LiBiOCl2 (P4/nmm), (001) surface; r2SCAN+rVV10; semilocal ionization energy 7.43 eV; CBM depth below vacuum (semi-local functional) 4.42 eV
tetragonal LaCoGa₂Ge (I4mm), (001) surface; RPBE; RPBE dissociative adsorption energy of CH₄ (adjacent fragments) 0.59 eV
rhombohedral Y₂GeCl₂ (R-3m); HSE06; calculated smallest valence-to-conduction band separation at the same k-point 1.03 eV
WMnB (Pnma), (100) surface; r²SCAN; vacuum work function 4.9 eV